* silver, (0001) surface slab, ~7 Å thick, outermost Ag replaced by Cu: LDA work function 4.59 eV
* rock-salt tin arsenide (001), 14.3 Å thick film: PBEsol work function 4.26 eV
* cubic potassium hexachlorotungstate(IV) (space group Fm-3m), (111) face, 17.3 Å thick film: PBE work function 4.17 eV
* cubic MoCo3 (111) (space group Pm-3m), 6.1 Å thick film: PBEsol work function 5.18 eV
* NbP (space group I41md), (110) surface, 3.5 Å film: WC work function 4.33 eV
* eta-AuSn4 (001) (space group Ccce), 13.0 Å thick film: PBEsol work function 4.25 eV
* rhombohedral Zn2AsBr (space group R3m), two-dimensional structure, N = 2 layers: PBE+D3(BJ) (remark: doubtful) work function 4.05 eV
* orthorhombic HgLiTe (100) (space group Pnma), 11.8 Å thick film: r2SCAN (remark: doubtful: the cells may differ in a second way, such as a distortion that only some of them made, so their differences needn't come from the stated change) work function 4.74 eV
* monoclinic Ni2PdSb4 (001) (space group C2/m), 15.9 Å thick film: PBEsol work function 4.58 eV
* Sn2Si3C2Ge3 (space group R3m), (11-20) surface, 5.6 Å film: LDA work function 4.87 eV
* tetragonal TaRe2 (110) (space group I4/mmm), 8.9 Å thick film: PBEsol work function 4.83 eV
* TaW (space group Cmmm), (010) surface, 6.9 Å film: PBE work function 4.81 eV
* Ru2Sb2TeS (space group P21), (001) surface, 12.0 Å film: PBEsol work function 4.11 eV
* SrHfZn2 (space group P4/mmm), (110) surface, 7.4 Å film: PBE work function 3.16 eV
* PtNiSi2, (010) surface slab, ≈12-Å-thick layer, indices in the ordered crystal's lattice basis: PBEsol work function 4.77 eV
* tetragonal CoAgAl2 (110) (space group P4/mmm), 8.1 Å thick film: PBEsol work function 4.78 eV